Nb2W3Mo4 in P-3m1, (10-10) slab, 7.7 Å film / rev-vdW-DF2 (remark: doubtful: it includes the strain energy of another functional's geometry) / specific surface energy: 3.46 J m⁻²
BaScAs in P4/nmm / r²SCAN / mean atomic volume: 33.9 Å3/atom
La2PAs in P4/mmm / r²SCAN / a-axis length: 4.336 Å / unit-cell parameter c: 6.132 Å / density: 5.527 g/cm³ / mean distance to the closest neighbouring atom: 3.066 Å / shortest interatomic contact: 3.066 Å
SrMgZn2Ge2 in P-3m1, (11-20) slab, 6.4 Å film / r²SCAN / average DOS within approximately ±0.2 eV of the Fermi level: 0.523 states/eV per atom
BaZn2Sb2 in P-3m1, (11-20) slab, 9.1 Å film / r²SCAN / mean distance to the closest neighbouring atom: 2.813 Å / film thickness t from the outermost nuclear positions: 7.136 Å / shortest interatomic contact: 2.626 Å
In3GaAl2As6 in Cm, neutral Al-on-As antisite (next to 1 Al and 3 In), 36-atom cell, from the pure elements / HSE (remark: doubtful: it includes the strain energy of another functional's geometry) / formation energy: 3.32 eV
La3Rh2AgIn3 in P-62m, (10-10) slab, 6.5 Å film / r²SCAN / vacuum work function: 2.68 eV
Ag3Sn in I4/mmm, neutral vacancy on the tin sublattice, 32-atom cell / HSE / average DOS within approximately ±0.4 eV of the Fermi level: 0.226 states/eV per atom